DFT results

HSE06-D3(BJ)//r2SCAN+rVV10 gives the reaction SiH2Cl2(g) → SiH2Cl* + Cl* (dissociative adsorption) at the two atoms of one dimer (bare Si and bare Si) on otherwise hydrogen-covered Si0.25Ge0.75(001)-(2×1) surface (surface cell area 2.51 nm²) (remark: r2SCAN+rVV10 missed its lab check on barriers; one random arrangement of the alloy) an activation energy with respect to the adsorbed reactant of 0.13 eV, an apparent barrier referenced to separated reactants of -0.47 eV, an activation energy of the reverse reaction of 2.06 eV and an overall energy barrier (largest rise from any state to a later one) of 0.13 eV.

transition-state theory with Eckart tunneling on r2SCAN-D4//ωB97X-D3(BJ) predicts that the reaction of SiH2Cl2 with (CH3)2NNH2 to form SiHCl2NHN(CH3)2 and H2 in the gas phase (remark: the same calculation in ωB97M-V missed its lab check on rates) has a log10(k∞/cm³ molecule⁻¹ s⁻¹) at 100 °C of -31.9, a log10(k∞/cm³ molecule⁻¹ s⁻¹) at 200 °C of -28.6, a log10(k∞/cm³ molecule⁻¹ s⁻¹) at 300 °C of -26.3 and a log10(k∞/cm³ molecule⁻¹ s⁻¹) at 400 °C of -24.7.

DFT-PBEsol gives a perovskite cell of 8 SrTiO3 units with co-substitution of 1 Sr by La and 1 O by N (zero-stress geometry in P1, lowest-energy atomic arrangement found, axes chosen so that apc ≤ bpc ≤ cpc) (remark: not checked against measurements; functionals disagree on whether it's polar; omits the quantum motion that keeps real SrTiO3 non-polar; includes local shifts around the defects) an average polar displacement of Ti along a of 0.026 Å, a polar displacement parallel to b averaged over titanium sites of 0.039 Å and a mean Ti polar displacement along the c axis of 0.038 Å.

ωB97M-V//ωB97X-D3(BJ) predicts that the gas-phase dissociation HfBr2⁺ → HfBr + Br⁺ (remark: not checked against measurements; includes a large, rough spin-orbit shift) has an energy change on dissociation at 0 K of 8.66 eV.

DFT-HSE06 gives substitutional La on the Mg site in MgO (defect charge of +1) a La–O distance to the 6 nearest O neighbors of 2.26 Å and a La–O bond-stretching force constant (6 nearest O neighbours) of 8.4 eV/Å².

PBE0-D3(BJ)//ωB97X-D3(BJ) predicts that the gas-phase dissociative ionization e⁻ + MgCp(NHMe) → Mg(NHMe)⁺ + Cp + 2 e⁻ (remark: not checked against measurements) has a thermochemical onset at 0 K of 10.55 eV.

DFT-PBEsol predicts that a MgO/BeO superlattice (rock salt, (001) orientation) (4 and 2 cation planes in turn, stress-free, space group Pmn21, pseudocubic axes a ≤ b, single domain at 0 K and fixed strain) (remark: not checked against measurements; the rock-salt cell is probably only metastable; r2SCAN+rVV10 misses the rise in permittivity seen in real (Be,Mg)O films) has a lowest principal static dielectric constant of 10.8, a middle eigenvalue of the static dielectric tensor of 11.3 and a static dielectric constant κ along the highest-permittivity principal axis of 11.9.

BEEF-vdW on rescaled rev-vdW-DF2 geometries gives atomic H on the stepped Mo(321) surface (H at its most stable site, 1.8 atoms/nm²) (remark: the same calculation in rev-vdW-DF2 missed its lab check on pure metals) an Ead of H with μ_H = ½ E(H2) (gas-phase molecule, Ead < 0 exothermic) of -0.65 eV.

LAK on r2SCAN geometries gives an O atom (bonded to 3 In and 1 Zn; 3.56 Å from the defect) at interstitial H (charge +1; as a hydroxyl; nearest metals Zn at 2.2 Å, In at 2.5 Å, In at 2.5 Å, Zn at 2.7 Å and In at 2.8 Å) in a-InZnO (In:Zn = 5:1) (remark: such values missed their lab check; a learned potential made the glass; the sign means little, as η is near 1) a ¹⁷O C_Q of -1.41 MHz.

DFT-r2SCAN predicts that tetragonal SnO2 (P42/mnm) with 2.08% of the O atoms replaced by Se (1.1×10²¹ cm⁻³) (periodic array of neutral dopants, at the undoped r2SCAN lattice, site symmetry m, no spin-orbit coupling) (remark: not checked against measurements; another form is close in energy, and other methods may prefer it) has a VBM shift upon doping, with host-core alignment of -0.085 eV, a spectral weight PKm(k) of the valence band edge state of 84 %, a Se share of the VB edge of 1.8 %, a dopant-induced CB edge shift (host-core reference) of 0.124 eV, a spectral weight PKm(k) of the conduction band edge state of 95 % and a percentage contribution of selenium to the conduction band minimum (CBM) of 2.5 %.

r2SCAN+rVV10 predicts that the etch step *AlF + *NH + HCl(g) → *AlF-Cl + *NH-H (HCl splitting its H-Cl bond over AlF and NH) on AlN(10-10) surface with one terminal Al-F bond per top-layer Al and one terminal N-H bond per top-layer N (0.93 nm² supercell) (remark: charges from the smooth valence density) has a total Bader charge Q of the gas-derived atoms in the TS structure of -0.22 e and a total QTAIM charge of the gas-derived atoms with the reaction products adsorbed of -0.29 e.

DFT-r2SCAN gives Ni3N [P6322] (r2SCAN structure) a ρ₀λ product along a (constant mean free path approximation) of 19.9 ×10⁻¹⁶ Ω m², a (ρ₀λ)_c, constant mean free path of 9.57 ×10⁻¹⁶ Ω m² and a resistivity-mean free path product ρλ in the constant-λ approximation (from the orientationally averaged conductivity) of 14.6 ×10⁻¹⁶ Ω m².

r2SCAN+rVV10 gives the reaction Al(CH3)3(g) → Al(CH3)2* + CH3* (dissociative adsorption; Al(CH3)2 goes to the As atom and CH3 to the Al atom) at two bonded surface atoms (bare Al and bare As) on clean AlAs(110) surface (surface cell area 1.36 nm²) a transition-state Bader charge of the reacting As atom of -2.16 e and a transition-state Bader charge of the reacting C atom of -0.77 e.

DFT (LDA) gives antipolar orthorhombic (Pbca) HfO2 doped with 6.25 cat.% Pb, charge-compensated by oxygen vacancies on 3.12% of the O sites (fully relaxed Hf30Pb2O62 supercell, one special quasi-random structure) (remark: not checked against measurements) an energy relative to the polar orthorhombic Pca2_1 phase of -19.2 meV per formula unit.

RPBE-D3//r2SCAN+rVV10 predicts that atomic O adsorbed on 4H-SiC(0001), with one H on each top Si atom (coverage 1.02 per nm², reacted: OH (with H from the surface, on Si)) (remark: not checked against measurements; other products may be lower) has a reactive adsorption energy from the gas (negative if exothermic) of -6.03 eV.

scalar-relativistic MP2 gives the H + Pd system (two neutral atoms in free space) (lowest electronic state found, relative to the separated-atom limit) (remark: not checked against measurements) a pair potential V(r) at r = 0.6 Å of 55.93 eV, a pair potential V(r) at r = 0.7 Å of 30.28 eV, a pair potential V(r) at r = 0.8 Å of 16.23 eV, a pair potential V(r) at r = 0.9 Å of 8.186 eV, a pair potential V(r) at r = 1 Å of 3.457 eV and a pair potential V(r) at r = 1.1 Å of 0.685 eV.

B2GP-PLYP-D3(BJ)//ωB97X-D3(BJ) predicts that the gas-phase ion-pair formation e⁻ + InF3(SMe2) → InF2(SMe2)⁺ + F⁻ + e⁻ (remark: not checked against measurements) has a thermochemical onset at 0 K of 8.57 eV.

ωB97M-V//ωB97X-D3(BJ) predicts that the gas-phase dissociative electron attachment e⁻ + ZrCp2Me → ZrCp2 + CH3⁻ (remark: not checked against measurements) has a thermochemical onset at 0 K of 2.90 eV.

DFT-r2SCAN predicts that the Zn–Ge complex (Zn_Si–Ge_Si) in Si (defect charge of -2) (remark: such values missed their lab check; one k-point can split like atoms by about 0.3 eV; the frozen core may make Si's shifts 10 to 20% too large) has a mean initial-state Si 2p binding energy shift of 3 atoms at 2.9 Å from the defect centre, relative to the pristine crystal of -1.27 eV, a mean initial-state Si 2p binding energy shift of 3 atoms at 3.0 Å from the defect centre, relative to the pristine crystal of -0.62 eV, a mean Si 2p BE shift vs. defect-free bulk in the initial-state approximation (4 atoms 4.0 Å from the defect centre, lower-valued of 2 groups at this distance) of -0.64 eV, a silicon 2p initial-state chemical shift in binding energy, referenced to the perfect lattice and averaged over the 3 atoms in the higher-valued of 2 distinct sets lying 4.0 Å from the centre of the defect of -0.51 eV and a mean initial-state Si 2p binding energy shift of 3 atoms at 4.8 Å from the defect centre, relative to the pristine crystal of -0.63 eV.

ωB97M-V//ωB97X-D3(BJ) predicts that gas-phase NH2⁺ formation via e⁻ + ZrF3(NH2) → ZrF3 + NH2⁺ + 2e⁻ (remark: not checked against measurements) has a thermochemical onset at 0 K of 15.47 eV.

RPBE//rev-vdW-DF2 predicts that the reaction Pt(MeCp)(CH2)(CH3)2* → Pt(MeCp)(CH3)2* + CH2* on Pt(111) has an activation barrier relative to the adsorbed reactant of 0.26 eV.

rev-vdW-DF2 predicts that Ta in place of one Nb atom 1.2 Å below the Si-terminated NbSi2(10-12) surface has a Ta height above the topmost atoms of the clean surface of -1.20 Å, a Ta displacement from the ideal lattice site of 0.02 Å, a d_min(Ta–Si) of 2.58 Å, a Ta Bader charge of 0.81 e and a maximum host-atom displacement of 0.02 Å.

r2SCAN+rVV10 predicts that the reaction H2 → H* + H* (with one H going to the surface's O) on Ru(0001)-(2×2)-O (0.25 ML, hcp sites) (1.01 nm² surface unit cell) (remark: this method missed its lab check on barriers) has an energy barrier with respect to the adsorbed state of 1.27 eV and a transition-state energy referenced to the reactants at infinite separation of 0.56 eV.

LDA on r2SCAN geometries predicts that the CTB on (111) in BN [#216] (rotation twin, hole density of 10×10²⁰ /cm³ in the valence band) (remark: not checked against measurements) has a fault energy per unit area of 82.3 mJ/m².